With GGA-PBEsol, we obtain for monoclinic RbH2PO3Te [Cm] a formation enthalpy of -1.45 eV atom⁻¹.
Calculations on rhombohedral KBiO2 [R-3m] with GGA-PBEsol (remark: doubtful: it includes the strain energy of another functional's geometry) yield a formation enthalpy of -1.49 eV atom⁻¹.
With MACE-MPA-0 (machine-learned potential), we obtain for hexagonal AuAg2In [P-6m2] a formation enthalpy of 0.01 eV atom⁻¹.
Calculations on orthorhombic InVO4 [Cmmm] with PW91 (remark: doubtful: it includes the strain energy of another functional's geometry) yield a formation enthalpy of -1.87 eV atom⁻¹.
With PBE+U, we obtain for tetragonal Sr2CrSO6 [I4/m] a formation enthalpy of -2.28 eV atom⁻¹.
Calculations on trigonal Cd8S7Se [P3m1] with MACE-MPA-0 (machine-learned potential) yield a formation enthalpy of -0.64 eV atom⁻¹.
Calculations on rhombohedral WSTe [R3m] with PET-OMat-S (machine-learned potential) (remark: doubtful: it includes the strain energy of another functional's geometry) yield a formation enthalpy of -0.36 eV atom⁻¹.
Calculations on trigonal Sn3Ge2Si [P3m1] with GGA-PBEsol yield a formation enthalpy of 0.12 eV atom⁻¹.
Calculations on monoclinic Sr2MgB2S6 [C2/m] with GGA-PBEsol yield a formation enthalpy of -1.24 eV atom⁻¹.
Calculations on rhombohedral Zn3TeO6 [R3] with GGA-PBEsol yield a formation enthalpy of -1.31 eV atom⁻¹.
With MACE-MPA-0 (machine-learned potential), we obtain for trigonal GaB2P3 [P3m1] a formation enthalpy of -0.19 eV atom⁻¹.
Calculations on hexagonal Nb3Al3C5 [P63/mmc] with GGA-PBE (remark: doubtful: it includes the strain energy of another functional's geometry) yield a formation enthalpy of -0.33 eV atom⁻¹.